Q: What does RPBE//rev-vdW-DF2 give for the reaction Mo(C6H6)2* → Mo(cyclo[CCHCHCHCHCH])(C6H6)* + H* on Mo(321) precovered with 10.8 NH per nm² (1.67 nm² cell)?
A: The transition-state energy referenced to the vapor-phase reactant is 1.43 eV.